Relaxed structures from a DFT study of CH3C(CH3)NCCH2 adsorbed on Ni/Si-terminated NiSi(010) (axes b < a < c)

They can include metastable forms and reference structures, such as a clean host or a free molecule. Learned potentials proposed many of the starting structures, and made any amorphous part.

A slab (C5H8NNi40Si40), relaxed in rev-vdW-DF2 with the first 32 atoms held:
94
Lattice="11.2008 0 0 -5.6004 10.3126 0 0 0 25" pbc="T T F"
Ni 1.742 0.04 6
Ni 7.342 0.04 6
Si -0.473 0.931 6
Si 5.128 0.931 6
Ni 1.058 2.618 6
Ni 6.659 2.618 6
Si 3.273 3.509 6
Si 8.873 3.509 6
Ni 1.742 5.196 6
Ni 7.343 5.196 6
Si -0.473 6.087 6
Si 5.128 6.087 6
Ni 1.058 7.774 6
Ni 6.659 7.774 6
Si -2.328 8.666 6
Si 3.273 8.666 6
Si 2.328 1.647 7.682
Si 7.928 1.647 7.682
Ni -1.058 2.538 7.682
Ni 4.542 2.538 7.682
Si 0.473 4.225 7.682
Si 6.073 4.225 7.682
Ni -1.742 5.117 7.682
Ni 3.858 5.117 7.682
Si -3.273 6.803 7.682
Si 2.328 6.803 7.682
Ni -1.058 7.695 7.682
Ni 4.542 7.695 7.682
Si 0.473 9.382 7.682
Si 6.073 9.382 7.682
Ni -1.742 10.273 7.682
Ni 3.858 10.273 7.682
Ni 1.763 0.045 9.349
Si -0.416 0.928 9.306
Ni 6.624 2.632 9.346
Si 8.81 3.532 9.285
Ni 1.776 5.199 9.344
Si -0.458 6.129 9.335
Si 3.25 8.653 9.34
Ni 7.32 0.041 9.382
Si 5.12 0.941 9.358
Ni 1.094 2.638 9.367
Si 3.314 3.511 9.386
Ni 7.321 5.219 9.357
Si 5.112 6.065 9.383
Ni 1.061 7.793 9.382
Ni 6.659 7.779 9.388
Si -2.328 8.656 9.356
Ni -1.082 2.562 10.848
Ni -1.737 5.129 10.941
Ni 3.863 10.28 10.924
Si 7.973 1.688 10.977
Si 0.424 4.265 10.953
Si 2.385 6.747 11.028
Ni 4.545 7.674 11.016
Si 6.016 9.409 11.003
Ni -1.739 10.258 11.015
Si 2.369 1.647 11.055
Ni 4.534 2.518 11.122
Si 6.085 4.184 11.066
Si -3.247 6.813 11.051
Ni -1.104 7.707 11.086
Si 0.427 9.386 11.082
Ni 3.908 5.062 11.155
Ni 0.943 2.669 12.422
Ni 7.428 0.1 12.49
Ni 1.707 5.174 12.529
Ni 7.423 5.2 12.55
Ni 1.085 7.753 12.503
Ni 6.664 7.866 12.524
Ni 1.577 0.149 12.553
Si 10.613 1.007 12.643
Ni 6.789 2.658 12.588
Si -0.41 6.031 12.633
Si 3.195 8.634 12.614
Si 5.285 0.939 12.674
Si 8.957 3.458 12.666
Si 5.298 6.089 12.652
Si -2.442 8.768 12.746
Si 3.14 3.386 12.815
C 4.158 0.502 14.182
C -1.628 9.337 14.42
H 5.772 2.881 14.534
H -0.665 8.827 14.574
C 3.565 2.808 14.67
N 3.437 1.354 14.819
C 4.94 3.273 15.16
H 5.016 4.37 15.159
H 1.479 3.073 15.265
H -2.299 9.153 15.272
C 2.475 3.443 15.549
H 2.477 4.542 15.459
H 5.109 2.904 16.186
H 2.654 3.173 16.603

A slab (C5H8NNi40Si40), relaxed in rev-vdW-DF2 with the first 32 atoms held:
94
Lattice="11.2008 0 0 -5.6004 10.3126 0 0 0 25" pbc="T T F"
Ni 1.742 0.04 6
Ni 7.342 0.04 6
Si -0.473 0.931 6
Si 5.128 0.931 6
Ni 1.058 2.618 6
Ni 6.659 2.618 6
Si 3.273 3.509 6
Si 8.873 3.509 6
Ni 1.742 5.196 6
Ni 7.343 5.196 6
Si -0.473 6.087 6
Si 5.128 6.087 6
Ni 1.058 7.774 6
Ni 6.659 7.774 6
Si -2.328 8.666 6
Si 3.273 8.666 6
Si 2.328 1.647 7.682
Si 7.928 1.647 7.682
Ni -1.058 2.538 7.682
Ni 4.542 2.538 7.682
Si 0.473 4.225 7.682
Si 6.073 4.225 7.682
Ni -1.742 5.117 7.682
Ni 3.858 5.117 7.682
Si -3.273 6.803 7.682
Si 2.328 6.803 7.682
Ni -1.058 7.695 7.682
Ni 4.542 7.695 7.682
Si 0.473 9.382 7.682
Si 6.073 9.382 7.682
Ni -1.742 10.273 7.682
Ni 3.858 10.273 7.682
Si 5.15 0.923 9.34
Si 3.222 3.499 9.314
Ni 7.378 5.2 9.344
Si 5.192 6.106 9.285
Ni 1.03 7.785 9.346
Si 3.259 8.709 9.33
Ni 1.742 0.046 9.386
Ni 7.341 0.058 9.373
Si -0.481 0.938 9.369
Ni 1.035 2.628 9.352
Ni 6.682 2.622 9.385
Si 8.89 3.501 9.367
Ni 1.714 5.207 9.37
Si -0.493 6.093 9.366
Ni 6.683 7.802 9.357
Si -2.31 8.65 9.385
Ni 4.531 2.537 10.948
Ni 3.878 5.137 10.858
Ni 4.541 7.705 10.925
Si 2.358 1.682 11.027
Si 6.015 4.256 10.967
Si 2.378 6.845 10.953
Si 0.428 9.333 11.028
Si 6.038 9.4 11.044
Ni -1.736 10.264 11.016
Si 7.968 1.65 11.088
Ni -1.069 2.529 11.079
Si 0.445 4.217 11.065
Ni -1.729 5.103 11.062
Si -3.272 6.768 11.056
Ni -1.095 7.642 11.148
Ni 3.891 10.283 11.086
Ni 1.873 5.254 12.438
Ni 7.324 0.015 12.521
Ni 1.744 0.109 12.503
Ni 6.594 2.691 12.502
Ni 7.199 5.242 12.549
Ni 1.107 7.767 12.54
Ni 6.586 7.785 12.536
Si 5.218 0.907 12.604
Ni 1.192 2.726 12.609
Si 3.23 8.592 12.635
Si 3.355 3.565 12.653
Si 8.734 3.558 12.695
Si 5.045 6.06 12.653
Si -2.483 8.652 12.666
Si -0.372 1.002 12.753
Si -0.309 5.988 12.76
C -1.224 3.74 14.187
C -0.949 5.198 14.417
H 8.198 1.518 14.536
C 10.398 1.405 14.658
H -1.887 5.72 14.679
N -0.521 2.838 14.776
H 1.256 0.925 15.23
C 8.992 1.069 15.155
H -0.2 5.339 15.212
H 3.234 10.293 15.173
H 5.713 9.874 15.393
C 0.228 0.649 15.509
H 8.873 1.451 16.184
H 0.082 0.908 16.572

A slab (C5H8NNi40Si40), relaxed in rev-vdW-DF2 with the first 32 atoms held:
94
Lattice="11.2008 0 0 -5.6004 10.3126 0 0 0 25" pbc="T T F"
Ni 1.742 0.04 6
Ni 7.342 0.04 6
Si -0.473 0.931 6
Si 5.128 0.931 6
Ni 1.058 2.618 6
Ni 6.659 2.618 6
Si 3.273 3.509 6
Si 8.873 3.509 6
Ni 1.742 5.196 6
Ni 7.343 5.196 6
Si -0.473 6.087 6
Si 5.128 6.087 6
Ni 1.058 7.774 6
Ni 6.659 7.774 6
Si -2.328 8.666 6
Si 3.273 8.666 6
Si 2.328 1.647 7.682
Si 7.928 1.647 7.682
Ni -1.058 2.538 7.682
Ni 4.542 2.538 7.682
Si 0.473 4.225 7.682
Si 6.073 4.225 7.682
Ni -1.742 5.117 7.682
Ni 3.858 5.117 7.682
Si -3.273 6.803 7.682
Si 2.328 6.803 7.682
Ni -1.058 7.695 7.682
Ni 4.542 7.695 7.682
Si 0.473 9.382 7.682
Si 6.073 9.382 7.682
Ni -1.742 10.273 7.682
Ni 3.858 10.273 7.682
Ni 1.762 0.057 9.344
Si -0.424 0.96 9.295
Ni 1.079 2.639 9.348
Si 8.856 3.545 9.337
Si -0.463 6.066 9.35
Ni 1.045 7.781 9.326
Si -2.345 8.681 9.326
Si 3.223 8.653 9.317
Ni 7.314 0.049 9.377
Si 5.116 0.937 9.371
Ni 6.628 2.634 9.353
Si 3.301 3.503 9.391
Ni 1.75 5.203 9.388
Ni 7.337 5.207 9.374
Si 5.14 6.074 9.352
Ni 6.679 7.779 9.394
Ni -1.062 7.689 10.942
Ni 3.862 10.304 10.868
Si 7.939 1.68 10.982
Ni -1.091 2.553 10.967
Si 0.442 4.214 11.015
Si 2.353 6.86 11.043
Ni 4.543 7.693 10.951
Si 6.01 9.424 10.978
Ni -1.719 10.257 11.049
Si 2.33 1.616 11.051
Si 6.034 4.176 11.056
Ni -1.703 5.128 11.102
Ni 3.855 5.12 11.057
Si -3.226 6.785 11.074
Si 0.488 9.326 11.093
Ni 4.497 2.491 11.153
Ni 7.442 0.097 12.489
Ni 0.98 2.624 12.534
Ni 1.671 5.267 12.51
Ni 6.629 7.845 12.484
Ni 1.624 0.077 12.552
Ni 6.66 2.587 12.577
Ni 7.341 5.185 12.552
Si 5.242 6.077 12.621
Si -2.433 8.7 12.618
Si 3.377 8.749 12.634
Si 10.657 0.889 12.661
Si 8.787 3.431 12.673
Si 3.089 3.519 12.652
Si -0.432 6.257 12.712
Si 5.226 0.775 12.795
Ni 1.276 7.844 12.757
C -0.45 7.635 14.1
N -1.321 8.716 14.053
H 2.391 0.294 14.337
C -1.036 10.14 14.463
C 0.755 7.515 14.809
C 3.268 0.417 15.018
H 1.156 6.509 14.958
H 3.369 1.495 15.207
H 1.053 10.158 15.186
C 5.634 0.047 15.539
H 1.125 8.26 15.506
H 5.605 1.11 15.824
H -2.614 10.214 15.953
H -0.178 9.763 16.441

A slab (C5H8NNi40Si40), relaxed in rev-vdW-DF2 with the first 32 atoms held:
94
Lattice="11.2008 0 0 -5.6004 10.3126 0 0 0 25" pbc="T T F"
Ni 1.742 0.04 6
Ni 7.342 0.04 6
Si -0.473 0.931 6
Si 5.128 0.931 6
Ni 1.058 2.618 6
Ni 6.659 2.618 6
Si 3.273 3.509 6
Si 8.873 3.509 6
Ni 1.742 5.196 6
Ni 7.343 5.196 6
Si -0.473 6.087 6
Si 5.128 6.087 6
Ni 1.058 7.774 6
Ni 6.659 7.774 6
Si -2.328 8.666 6
Si 3.273 8.666 6
Si 2.328 1.647 7.682
Si 7.928 1.647 7.682
Ni -1.058 2.538 7.682
Ni 4.542 2.538 7.682
Si 0.473 4.225 7.682
Si 6.073 4.225 7.682
Ni -1.742 5.117 7.682
Ni 3.858 5.117 7.682
Si -3.273 6.803 7.682
Si 2.328 6.803 7.682
Ni -1.058 7.695 7.682
Ni 4.542 7.695 7.682
Si 0.473 9.382 7.682
Si 6.073 9.382 7.682
Ni -1.742 10.273 7.682
Ni 3.858 10.273 7.682
Si -0.457 0.94 9.348
Si 5.134 0.94 9.343
Ni 6.643 2.633 9.34
Si 8.835 3.499 9.325
Si -0.42 6.091 9.297
Ni 1.077 7.79 9.343
Ni 6.622 7.782 9.345
Si -2.365 8.694 9.31
Ni 1.738 0.064 9.366
Ni 7.346 0.06 9.391
Ni 1.085 2.63 9.411
Si 3.282 3.507 9.358
Ni 1.77 5.197 9.351
Ni 7.317 5.199 9.376
Si 5.112 6.081 9.368
Si 3.288 8.661 9.381
Ni -1.727 5.133 10.905
Ni -1.075 7.701 10.906
Ni -1.071 2.548 10.991
Ni 4.529 2.527 11.04
Si 0.419 4.265 11.005
Si -3.239 6.838 10.96
Si 2.327 6.764 11.047
Si 6.022 9.344 11.021
Si 0.437 9.37 10.999
Ni -1.721 10.268 11.027
Ni 3.861 10.296 11.019
Si 2.378 1.639 11.101
Si 7.917 1.722 11.076
Si 6.074 4.181 11.094
Ni 3.878 5.095 11.066
Ni 4.505 7.644 11.125
Ni 1.734 0.004 12.527
Ni 7.335 0.076 12.477
Ni 1.029 2.687 12.52
Ni 7.452 5.275 12.47
Ni 0.992 7.801 12.521
Ni 6.692 7.778 12.535
Si -0.357 0.91 12.605
Si 5.225 0.904 12.647
Si 8.845 3.528 12.629
Ni 1.592 5.271 12.588
Si -2.371 8.586 12.648
Si 3.134 8.666 12.633
Si 3.124 3.6 12.703
Si 5.269 5.995 12.742
Si -0.561 6.114 12.66
Ni 6.684 2.712 12.793
C 5.182 2.744 14.085
N 4.255 3.753 14.162
H 2.568 5.867 14.346
C 4.666 1.402 14.426
C 4.663 5.167 14.43
H 3.614 1.336 14.746
C 3.446 5.864 15.032
H 5.339 0.847 15.094
H 6.698 4.68 15.086
H 3.669 6.918 15.259
C 5.803 5.2 15.453
H 6.075 6.244 15.67
H 3.133 5.349 15.954
H 5.476 4.718 16.39

A slab (C5H8NNi40Si40), relaxed in rev-vdW-DF2 with the first 32 atoms held:
94
Lattice="11.2008 0 0 -5.6004 10.3126 0 0 0 25" pbc="T T F"
Ni 1.742 0.04 6
Ni 7.342 0.04 6
Si -0.473 0.931 6
Si 5.128 0.931 6
Ni 1.058 2.618 6
Ni 6.659 2.618 6
Si 3.273 3.509 6
Si 8.873 3.509 6
Ni 1.742 5.196 6
Ni 7.343 5.196 6
Si -0.473 6.087 6
Si 5.128 6.087 6
Ni 1.058 7.774 6
Ni 6.659 7.774 6
Si -2.328 8.666 6
Si 3.273 8.666 6
Si 2.328 1.647 7.682
Si 7.928 1.647 7.682
Ni -1.058 2.538 7.682
Ni 4.542 2.538 7.682
Si 0.473 4.225 7.682
Si 6.073 4.225 7.682
Ni -1.742 5.117 7.682
Ni 3.858 5.117 7.682
Si -3.273 6.803 7.682
Si 2.328 6.803 7.682
Ni -1.058 7.695 7.682
Ni 4.542 7.695 7.682
Si 0.473 9.382 7.682
Si 6.073 9.382 7.682
Ni -1.742 10.273 7.682
Ni 3.858 10.273 7.682
Ni 1.744 0.041 9.328
Ni 7.361 0.047 9.341
Si -0.465 0.945 9.346
Si 5.145 0.944 9.345
Ni 1.759 5.202 9.342
Si -0.432 6.09 9.332
Si -2.333 8.681 9.326
Ni 1.065 2.636 9.39
Ni 6.65 2.632 9.362
Si 3.272 3.497 9.353
Si 8.86 3.514 9.354
Ni 7.325 5.206 9.407
Si 5.12 6.106 9.352
Ni 1.074 7.789 9.36
Ni 6.648 7.785 9.366
Si 3.279 8.651 9.368
Si 2.341 1.579 11.012
Si 7.947 1.635 11.03
Ni -1.07 2.544 11.028
Ni -1.706 5.135 10.989
Ni 3.844 5.113 11.01
Si -3.199 6.852 10.998
Ni -1.038 7.73 10.968
Si 0.5 9.404 11.031
Si 6.05 9.374 11.024
Ni -1.696 10.268 11.012
Ni 3.871 10.268 11.01
Ni 4.509 2.527 11.079
Si 6.016 4.197 11.054
Si 0.472 4.267 11.063
Si 2.3 6.782 11.081
Ni 4.494 7.687 11.113
Ni 1.049 2.611 12.476
Ni 7.381 5.25 12.454
Ni 6.713 7.817 12.539
Ni 1.74 0.033 12.572
Ni 7.343 0.096 12.605
Ni 6.669 2.64 12.568
Si 8.785 3.495 12.643
Si -0.445 6.135 12.646
Si 5.244 6.081 12.62
Ni 1.04 7.849 12.597
Si -0.404 0.882 12.668
Si 5.205 0.898 12.695
Si 3.155 3.457 12.664
Ni 1.7 5.254 12.74
Si -2.337 8.642 12.698
Si 3.185 8.687 12.714
C 3.247 4.707 14.082
N 4.389 5.569 14.241
C 2.065 4.998 14.781
H 5.955 7.618 14.946
H 1.349 4.209 15.016
H 6.997 6.221 15.255
C 4.911 5.787 15.43
H 2.003 5.909 15.386
C 6.062 6.719 15.579
H 3.93 4.13 16.419
H 6.179 7.023 16.628
C 4.465 5.057 16.655
H 5.351 4.835 17.269
H 3.803 5.687 17.272
